Simulation summary

Rb₅S₂Cl (space group P2₁2₁2₁)
functional: hybrid DFT (HSE06)
computed bandgap: 2.98 eV

Se2Br2 (space group Aea2)
functional: r2SCAN+D4
total magnetic moment per atom: 0.00 μ_B/atom

TlSiI3 (space group R3c)
functional: DFT (r2SCAN)
total magnetic moment per atom: 0.00 μ_B/atom

Nb2Co2GeSi (space group R3m)
functional: hybrid DFT (HSE06)
computed minimum direct band gap: 1.74 eV

Ca₄U₂O₉ (space group P3̄c1)
functional: DFT (r2SCAN)
largest atom-resolved magnetic moment: 0.86 Bohr magnetons
saturation magnetisation μ_0M_s: 0.00 T
E(lowest non-FM order) − E(FM): -4 meV per magnetic atom

CaPt6B2 (space group Cmcm)
functional: DFT-PBE
density ρ: 13.35 g/cm3
energy relative to competing phases: 126 meV per atom
cohesion energy: 5.69 eV per atom
D(E_F): 0.48 per eV per atom

SrBeNBr (space group Cmce)
functional: DFT (r2SCAN)
elastic shear modulus: 28 GPa
Young's modulus (Y): 68 GPa

CsKCdO₂ (space group P2₁/c)
functional: DFT (r2SCAN)
total magnetic moment per atom: 0.00 μ_B/atom

LiOH·H₂O (space group C2/m)
functional: hybrid DFT (HSE06)
computed minimum direct band gap: 6.79 eV

ScTaO₄ (space group I4̄m2)
functional: an optimally tuned hybrid (PBE-based)
tuned fraction of short-range exact exchange: 25.4 %
position variance ⟨r²⟩ − ⟨r⟩² of the tuning Wannier function: 1.09 Å²

Ni₂Ta₉S₆ (space group P6̄2m)
functional: DFT (r2SCAN)
mean atomic volume: 17.8 A^3/atom

RbAgHgTe₂ (space group I4̄m2)
functional: HSEsol
mean atomic volume: 31.3 A^3/atom

Au₃In₂Sn₄ (space group Imm2)
functional: DFT (r2SCAN)
density ρ: 9.68 g/cm3
cohesion energy: 3.26 eV per atom
D(E_F): 0.336 per eV per atom

Th₂UO₆ (space group Immm)
functional: DFT (r2SCAN)
total magnetic moment per atom: 0.00 μ_B/atom

NiSi(BO₃)₂ (space group R3̄)
functional: r2SCAN+U
remark: the magnetic order is undecided
largest atom-resolved magnetic moment: 1.74 Bohr magnetons
saturation magnetisation μ_0M_s: 0.29 T
E(lowest non-FM order) − E(FM): 0.0 meV per magnetic atom

Mo₂CrB₂ (space group P4/mbm)
functional: DFT-PBE
density ρ: 8.32 g/cm3
energy relative to competing phases: -32 meV per atom
cohesion energy: 6.30 eV per atom
D(E_F): 0.63 per eV per atom

LaAsS (space group P4/nmm)
functional: DFT (r2SCAN)
mean atomic volume: 23.8 A^3/atom

Tl2Cu3GaSe4 (space group P42/mcm)
functional: hybrid DFT (HSE06)
computed bandgap: 0.83 eV

NpNi₂Si₂ (space group I4/mmm)
functional: DFT (r2SCAN)
density ρ: 9.06 g/cm3
energy relative to competing phases: 17 meV per atom
cohesion energy: 5.32 eV per atom
D(E_F): 0.83 per eV per atom

ordered In₀.₅Al₀.₅N (space group I4̄2d)
functional: r2SCAN+rVV10
total magnetic moment per atom: 0.00 μ_B/atom

cubic perovskite CsZnF₃, compare: structure
functional: DFT (LDA)
DFT-LDA atomic volume: 14.06 A^3/atom
LDA-calculated formation enthalpy ΔH_f at 0 K: -2.715 eV per atom

Bi2Mn2Ru3O13 (space group Cm)
functional: DFT (r2SCAN)
total magnetic moment per atom: 0.00 μ_B/atom

Co2IBr5 (space group Fdd2)
functional: hybrid DFT (HSE06)
computed minimum direct band gap: 2.21 eV
computed electronic band gap E_g with SOC included: 1.95 eV

KTbTe₄ (space group P4/nbm)
functional: DFT-PBE
density ρ: 5.60 g/cm3